Compound	Case	Functional	Remark	Result
reaction Rh(EtCp)(chd)* → Rh(cyclo[CH2CHCHCHCHCH])(EtCp)* + H* on Rh(111) precovered with 7.6 O per nm²	1.57 nm² cell, chd: 1,3-cyclohexadiene	harmonic transition-state theory on r2SCAN+rVV10//rev-vdW-DF2	the same calculation in rev-vdW-DF2 missed its lab check on clean surfaces' barriers; the energy of spin polarization is rev-vdW-DF2's; the layer rearranges into a lower form than its reference; includes a transfer of charge that depends on the cell, and is probably overstated; the layer has a lower arrangement that the search missed; counts from the reactant's rearranged layer; the top may be too high, as its layer is in a higher form than the reactant's; the search may have missed a lower arrangement of the layer; the slab's lower magnetic state isn't used; may be too fast, as any rise to the separated fragments isn't counted	log10(kf/s⁻¹) at 200 °C 11.7; log10(kf/s⁻¹) at 300 °C 11.8; log10(kf/s⁻¹) at 400 °C 11.9
the reaction Zr(CH3O)(MeCp)* → Zr(MeCp)* + CH3O* on Al-terminated D023-ZrAl3(110)	-	harmonic transition-state theory on optB88-vdW//rev-vdW-DF2	the same calculation in rev-vdW-DF2 missed its lab check on barriers	log10(kf/s⁻¹) at 200 °C 4.2; log10(kf/s⁻¹) at 300 °C 5.7; log10(kf/s⁻¹) at 400 °C 6.8; log10 of the backward rate constant in site⁻¹ s⁻¹ at 300 °C and unit coverages 4.5
reaction Ru(EtCp)2* → Ru(EtCp)* + (EtCp)* on Ru(10-15) precovered with 1.2 (EtCp) per nm²	1.69 nm² cell	harmonic transition-state theory on rev-vdW-DF2	this method missed its lab check on clean surfaces' barriers; an adsorbate's ring lies on the surface, and has nearly left its metal; an adsorbed state may be short-lived; the barrier may be far too high, as the path may not begin at the reactant's lowest pose; may be too fast, as any rise to the separated fragments isn't counted	log10(kf/s⁻¹) at 200 °C 8.6; log10(kf/s⁻¹) at 300 °C 9.3; log10(kf/s⁻¹) at 400 °C 9.8
CH₃CH₂OH* dissociation to CH₃CH₂O* and H* on the Ir(111) surface with 1.9 preadsorbed EtCp ligands per nm²	1.61 nm² cell	harmonic transition-state theory on rev-vdW-DF2	this method missed its lab check on clean surfaces' barriers	log10(kf/s⁻¹) at 200 °C 5.7; log10(kf/s⁻¹) at 300 °C 6.7; log10(kf/s⁻¹) at 400 °C 7.4; log10 of the backward rate constant in site⁻¹ s⁻¹ at 300 °C and unit coverages 8.8
reaction Si₂H₆(a) + Cl(a) → SiH₃SiH₂(a) + HCl(a) on Si-terminated (112) tetragonal MoSi₂ precovered to 8.1 Cl per nm²	1.24 nm² cell	harmonic transition-state theory on r2SCAN+rVV10//rev-vdW-DF2	the same calculation in rev-vdW-DF2 missed its lab check on clean surfaces' barriers; the surface itself rearranges; the layer has a lower arrangement that the search missed; the barrier may be too high, as the path starts above the reactants' lowest state; the layer rearranges into a higher form than its reference, and a lower one may exist; may include a further rebuilding of the surface	common logarithm of the rate constant of the forward reaction in s⁻¹ per site, at 200 °C and unit coverages -9.3; common logarithm of the rate constant of the forward reaction in s⁻¹ per site, at 300 °C and unit coverages -5.5; common logarithm of the rate constant of the forward reaction in s⁻¹ per site, at 400 °C and unit coverages -2.9
cleavage of one Mo–N(CH₃)₂ bond in adsorbed Mo((CH₃)₃CN)2(N(CH₃)₂)2 to give Mo((CH₃)₃CN)2(N(CH₃)₂)* + N(CH₃)₂* on the Mo(321) slab precovered by 5.4 CO species per nm²	1.67 nm² cell	harmonic transition-state theory on rev-vdW-DF2	this method missed its lab check on clean surfaces' barriers; the barrier may be far too high, as the path may not begin at the reactant's lowest pose; may be too fast, as any rise to the separated fragments isn't counted	log10(kf/s⁻¹) at 200 °C 6.0; log10(kf/s⁻¹) at 300 °C 7.0; log10(kf/s⁻¹) at 400 °C 7.6; base-10 logarithm of the reaction probability per incident gas molecule at 300 °C, if not blocked by the layer 0.0
the reaction Ni(iPr-dad)2* → Ni(CH3CH(CH3)NCHCHNC(CH3)CH3)(iPr-dad)* + H* on Al/Ni-terminated NiAl(110) precovered with 4.9 C2H5 per nm²	1.64 nm² cell, iPr-dad: 1,4-diisopropyl-1,4-diazabutadiene	harmonic transition-state theory on RPBE//rev-vdW-DF2	the barrier may be too high, as the path starts above the reactants' lowest state; may be too fast, as any rise to the separated fragments isn't counted; the reactant is unbound in this method, so this means little	log10(kf/s⁻¹) at 200 °C -13.9; log10(kf/s⁻¹) at 300 °C -9.2; log10(kf/s⁻¹) at 400 °C -5.9
elementary step CH₃CH(CH₃)OH* + * → CH₃CH(CH₃)O* + H* on Co(0001)	-	harmonic transition-state theory on rev-vdW-DF2	this method missed its lab check on barriers	log10(kf/s⁻¹) at 200 °C 6.9; log10(kf/s⁻¹) at 300 °C 8.0; log10(kf/s⁻¹) at 400 °C 8.7; log10 of the backward rate constant in site⁻¹ s⁻¹ at 300 °C and unit coverages 0.2; log10 of the reaction probability per incident gas molecule at 300 °C -2.8
reaction Cu(hfac)* → Cu(CF3C(O)CC(CF3)O)* + H* on Al/Cu-terminated θ-CuAl2(101)	hfac: hexafluoroacetylacetonate	harmonic transition-state theory on RPBE//rev-vdW-DF2	the barrier may be too low, as DFT didn't follow the whole path	log10(kf/s⁻¹) at 200 °C -4.7; log10(kf/s⁻¹) at 300 °C -1.4; log10(kf/s⁻¹) at 400 °C 0.8; log10 of the backward rate constant in site⁻¹ s⁻¹ at 300 °C and unit coverages 1.1
the reaction CH3* → CH2* + H* on Al-terminated Al3Ti(110) precovered with 12.1 C per nm²	1.4 nm² cell	harmonic transition-state theory on optB88-vdW//rev-vdW-DF2	the same calculation in rev-vdW-DF2 missed its lab check on clean surfaces' barriers; the surface itself rearranges; the layer rearranges into a lower form than its reference; the layer has a lower arrangement that the search missed; counts from the reactant's rearranged layer; the search may have missed a lower arrangement of the layer; may include a further rebuilding of the surface	log10(kf/s⁻¹) at 200 °C 0.7; log10(kf/s⁻¹) at 300 °C 2.8; log10(kf/s⁻¹) at 400 °C 4.2
reaction Ni(dmap)2* → Ni(CH3N(CH3)CH2C(CH3)O)(dmap)* + H* on Ni/Si-terminated NiSi(010) (axes b < a < c)	dmap: 1-dimethylamino-2-propoxide	harmonic transition-state theory on RPBE//rev-vdW-DF2	a much lower path may exist; may include a sideways shift of the top layer, which this method favours	log10(kf/s⁻¹) at 200 °C 0.8; log10(kf/s⁻¹) at 300 °C 3.0; log10(kf/s⁻¹) at 400 °C 4.6; log10 of the backward rate constant in site⁻¹ s⁻¹ at 300 °C and unit coverages 1.1; log10 of the reaction probability per incident gas molecule at 300 °C -1.2
*CH₃C(C)C(CH)CH₃ → *CH₃C(C)C(C)CH₃ + *H on the Al/Ru-terminated RuAl(110) facet	-	harmonic transition-state theory on RPBE//rev-vdW-DF2	-	log10(kf/s⁻¹) at 200 °C 12.1; log10(kf/s⁻¹) at 300 °C 12.4; log10(kf/s⁻¹) at 400 °C 12.5; log10 of the backward rate constant in site⁻¹ s⁻¹ at 300 °C and unit coverages 8.3
elementary step CH₃CNH* + * → CH₂CNH* + H* on Pt(111)	-	harmonic transition-state theory on RPBE//rev-vdW-DF2	-	log10(kf/s⁻¹) at 200 °C -3.4; log10(kf/s⁻¹) at 300 °C -0.7; log10(kf/s⁻¹) at 400 °C 1.2; log10 of the backward rate constant in site⁻¹ s⁻¹ at 300 °C and unit coverages 6.1
*CH₃C(C)NH₂ → *CH₂C(C)NH₂ + *H on the Co/Si-terminated CoSi₂(110) facet	-	harmonic transition-state theory on optB88-vdW//rev-vdW-DF2	the same calculation in rev-vdW-DF2 missed its lab check on barriers; the barrier may be too low, as DFT didn't follow the whole path	log10(kf/s⁻¹) at 200 °C -0.2; log10(kf/s⁻¹) at 300 °C 1.8; log10(kf/s⁻¹) at 400 °C 3.1; log10 of the backward rate constant in site⁻¹ s⁻¹ at 300 °C and unit coverages 7.9
the reaction C2H6* → 2 CH3* on Al/Cu-terminated η2-CuAl(001) (axes b < c < a)	-	harmonic transition-state theory on r2SCAN+rVV10//rev-vdW-DF2	the same calculation in rev-vdW-DF2 missed its lab check on barriers	log10(kf/s⁻¹) at 200 °C -10.5; log10(kf/s⁻¹) at 300 °C -6.3; log10(kf/s⁻¹) at 400 °C -3.4; log10 of the backward rate constant in site⁻¹ s⁻¹ at 300 °C and unit coverages -11.0; log10 of the reaction probability per incident gas molecule at 300 °C -18.1
the reaction SiHCl3* → SiHCl2* + Cl* on Si-terminated C54-TiSi2(111) precovered with 3.7 N(CH3)2 per nm²	1.36 nm² cell	harmonic transition-state theory on r2SCAN+rVV10//rev-vdW-DF2	the same calculation in rev-vdW-DF2 missed its lab check on clean surfaces' barriers; the barrier may be too high, as the path starts above the reactants' lowest state; the surface itself rearranges; only an estimate, as no saddle converged	log10(kf/s⁻¹) at 200 °C -0.8; log10(kf/s⁻¹) at 300 °C 1.3; log10(kf/s⁻¹) at 400 °C 2.8; base-10 logarithm of the reaction probability per incident gas molecule at 300 °C, if not blocked by the layer -11.4